compound	symmetry	system	functional	remark	result
3C-SiC	F-43m	+3% biaxial strain in the (001) plane, other dimensions held	non-SCC DFTB (tight binding)	-	strain energy 24.82 meV/atom; average in-plane stress (tensile positive) 11.17 GPa
rhombohedral Cd3ZnS2Se2	R3m	+3% biaxial (11-20) strain at constant perpendicular cell length	Stillinger-Weber (force field)	-	strain energy 20.11 meV/atom; average in-plane stress (tensile positive) 4.024 GPa
trigonal GaAlN2	P3m1	[0001] axis strained uniaxially by -0.75%	DFT (PBE)	-	strain energy 0.676 meV/atom; σ (uniaxial, tension positive) -2.496 GPa
hexagonal SiGe3	P-6m2	uniaxial [1-100] strain of +2%, laterally clamped	AM05	-	strain energy 4.029 meV/atom; σ (uniaxial, tension positive) 2.873 GPa
monoclinic Ta2NbMoC4	Cm	biaxial ε∥ = +0.8%, (001) plane	PET-OMAD-S (machine-learned potential)	-	strain energy 2.392 meV/atom; average in-plane stress (tensile positive) 4.348 GPa
orthorhombic Ag2S	Cmcm	biaxial ε∥ = -1.5%, (001) plane	r2SCAN meta-GGA	-	strain energy 3.070 meV/atom; average in-plane stress (tensile positive) -1.630 GPa
orthorhombic KInOSe	Pmm2	[100] axis strained uniaxially by +1.2%	MACE-MPA-0 (machine-learned potential)	-	strain energy 0.686 meV/atom; σ (uniaxial, tension positive) 0.703 GPa
monoclinic Sn3GeSi2N8	Pm	biaxial ε∥ = +1%, (001) plane	PET-MAD-S 1.6 (machine-learned potential)	-	strain energy 2.121 meV/atom; average in-plane stress (tensile positive) 2.450 GPa
rhombohedral Sc2InAlN4	R-3m	uniaxial [0001] strain of +2%, laterally clamped	PET-OMat-S (machine-learned potential)	-	strain energy 5.577 meV/atom; σ (uniaxial, tension positive) 7.853 GPa
tetragonal Pb3SnTe4	P4/mmm	biaxial ε∥ = +2.4%, (001) plane	PET-OMAD-S (machine-learned potential)	-	strain energy 12.72 meV/atom; average in-plane stress (tensile positive) 2.411 GPa
HfTi2Nb3N6	C2/m	+2% uniaxial strain along [001], other dimensions held	SevenNet-0 (machine-learned potential)	-	strain energy 5.065 meV/atom; σ (uniaxial, tension positive) 7.490 GPa
α-Si3N4	-	+2.4% biaxial (11-20) strain at constant perpendicular cell length	DFT (PBE)	doubtful	strain energy 19.50 meV/atom